Calculated properties

When Sr<sub>2</sub>Cu<sub>2</sub>HfSe<sub>5</sub> (C2/m) is calculated with DFT (r2SCAN), the electron density of states mass is 0.65 m_e, the effective density of conduction states at 300 K is 1.3e+19 per cm³, the distance to the next conduction band is 1.35 eV, the hole mass is 0.70 m_e, the hole density of states mass is 0.81 m_e and the effective density of valence states at 300 K is 1.8e+19 per cm³.
We ran DFT (r2SCAN) on BaSb<sub>2</sub>O<sub>6</sub> (P-31m) and found that its electron density of states mass is 0.45 m_e, its effective density of conduction states at 300 K is 7.5e+18 per cm³, its distance to the next conduction band is 2.71 eV, its hole mass is 4.3 m_e, its hole density of states mass is 16 m_e and its effective density of valence states at 300 K is 1.5e+21 per cm³.
We ran DFT (r2SCAN) on LaGdZr<sub>2</sub>O<sub>7</sub> (Imma) and found that its electron density of states mass is 0.93 m_e, its effective density of conduction states at 300 K is 2.2e+19 per cm³, its distance to the next conduction band of its spin is 0.33 eV, its hole mass is 2.0 m_e, its hole density of states mass is 4.7 m_e and its effective density of valence states at 300 K is 2.6e+20 per cm³.
When CsLiF2 (C2/c) is calculated with DFT (r2SCAN), the electron density of states mass is 0.51 m_e, the effective density of conduction states at 300 K is 9e+18 per cm³, the distance to the next conduction band is 0.57 eV, the hole mass is 9.5 m_e, the hole density of states mass is 17 m_e and the effective density of valence states at 300 K is 1.8e+21 per cm³.
When Rb<sub>3</sub>LaV<sub>2</sub>O<sub>8</sub> (P2<sub>1</sub>/m) is calculated with DFT (r2SCAN), the electron density of states mass is 12 m_e, the effective density of conduction states at 300 K is 1.1e+21 per cm³, the distance to the next conduction band is 0.00 eV, the hole mass is 14 m_e, the hole density of states mass is 16 m_e and the effective density of valence states at 300 K is 1.5e+21 per cm³.
When NaSrAlF<sub>6</sub> (Pna2<sub>1</sub>) is calculated with DFT (r2SCAN), the electron density of states mass is 0.55 m_e, the effective density of conduction states at 300 K is 1e+19 per cm³, the distance to the next conduction band is 0.31 eV, the hole mass is 21 m_e, the hole density of states mass is 14 m_e and the effective density of valence states at 300 K is 1.3e+21 per cm³.
We ran r²SCAN+rVV10 on BaPtBr4 (I-4m2) and found that its electron density of states mass is 1.9 m_e, its effective density of conduction states at 300 K is 6.5e+19 per cm³, its distance to the next conduction band is 3.04 eV, its hole mass is 3.7 m_e, its hole density of states mass is 8.7 m_e and its effective density of valence states at 300 K is 6.4e+20 per cm³.
When NaInCr<sub>2</sub>O<sub>8</sub>·2H<sub>2</sub>O (C2/m) is calculated with DFT (r2SCAN), the electron density of states mass is 7.4 m_e, the effective density of conduction states at 300 K is 5.1e+20 per cm³, the distance to the next conduction band is 0.08 eV, the hole mass is 3.2 m_e, the hole density of states mass is 4.2 m_e and the effective density of valence states at 300 K is 2.2e+20 per cm³.